| crystal | symmetry | system | theory | remark | result |
|---|---|---|---|---|---|
| Li4Nb3Mn3Te2O16 | Cm | - | PBE | not the ground state | largest atomic spin magnetic moment 3.978 μB |
| V₃Cr₁₂Ni₈B₆ | Fm-3m, cubic | - | PBE | - | largest atomic spin magnetic moment 0.010 μB |
| Cs₂Cr₄O₉ | P4₂/m, tetragonal | - | PBE+U | - | largest atomic spin magnetic moment 2.130 μB |
| Co₂Si | Fm-3m, cubic | ferromagnetic order | r²SCAN | - | largest atomic spin magnetic moment 0.591 μB |
| VNiSb | F-43m, cubic | - | r²SCAN | - | largest atomic spin magnetic moment 2.022 μB |
| EuReC4 | Pbam | - | PBE+U | - | largest atomic spin magnetic moment 6.730 μB |
| RbNiHfO4 | Imm2 | - | PBE+U | - | largest atomic spin magnetic moment 2.090 μB |
| NaLi2Cr6O12 | P-3 | - | r²SCAN | - | largest atomic spin magnetic moment 2.590 μB |
| Ni₃SnTeO₈ | Fdd2, orthorhombic | - | r²SCAN | - | largest atomic spin magnetic moment 1.670 μB |
| FeCo2F9 | P1 | - | PBE+U | - | largest atomic spin magnetic moment 4.390 μB |
| CrSb₃Fe₂O₉ | C2/m, monoclinic | - | PBE+U | - | largest atomic spin magnetic moment 4.210 μB |
| WFeCu₂Sb₂ | P4mm, tetragonal | +3% [110] uniaxial strain | PBEsol | - | largest atomic spin magnetic moment 1.871 μB; strain energy per atom 8.249 meV atom⁻¹; stress along the uniaxial loading direction (positive for tension) 5.360 GPa |